crystal & system & theory & remark & ΔBE(O 1s) relative to the O atom bonded to 2 O atoms in O$_3$(g) [eV] \\
\hline
(101)-oriented α-cristobalite SiO$_2$ with a single-silanol surface concentration of 4.9 × 10¹⁴ cm⁻² & O atom (in C7H9MgO3; bonded to 2 O) of the adsorbed product of the step O-Mg(EtCp)* + O3 → O-Mg(EtCpO3)* (earlier: Mg(EtCp)2 binds at O-H and loses EtCp as EtCpH), 0.61 nm⁻² coverage & PBEsol ΔSCF on r2SCAN+rVV10 geometries & not checked against measurements; the product may have lower forms; less sure, as electrons probably drifted into a level that the hole pulls down & -8.31 \\